Simulation summary

C₂₄H₂₀BCs (I4̄2m) by r²SCAN+rVV10 => me* 3.60 mₑ
K₄Nb₂S₁₁ (Pca2₁) by r²SCAN+rVV10 => me* 2.50 mₑ
ZnCo₂S₄ (Fd3̄m) by r2SCAN => me* 0.77 mₑ
NaIn(PO₄)F (C2/c) by r2SCAN => me* 0.51 mₑ
HfS₂I₂ (C2/m) by r²SCAN+rVV10 => me* 1.90 mₑ
WOTe7Cl5 (Pcca) by r²SCAN+rVV10 => me* 1.90 mₑ
Lu₆WO₁₂ (R3̄) by r2SCAN => me* 6.20 mₑ
(HBr)(Br2) (P-1) by r²SCAN+rVV10 => me* 0.43 mₑ
Rb4SmTm3Se8 (R-3m) by r²SCAN+rVV10 => me* 0.53 mₑ
FeGe2F6 (C2/c) by r²SCAN+U+rVV10 => me* 0.41 mₑ
SrMg₃TiN₄ (Cm) by r2SCAN => me* 1.70 mₑ
Rb₃Ac₃HfO₈ (R3̄m) by r2SCAN => me* 0.54 mₑ
AgGaSnSe₄ (I4̄) by r²SCAN+rVV10 => me* 0.19 mₑ
Sr2GaSbO6 (P21/c) by r2SCAN => me* 0.32 mₑ
C6H8BrNO (P21/c) by r²SCAN+rVV10 => me* 2.50 mₑ
KRhAs₂O₇ (P1̄) by r2SCAN => me* 1.70 mₑ